Computed values

[r2SCAN+D3(BJ)] PbCdTe2 (space group R3m), In substituting for Cd, 1 in 7: theoretical largest spacing between adjacent energy levels near the Fermi level = 0.486 eV, theoretical energy of the lowest unoccupied state relative to the highest occupied state = 0.000 eV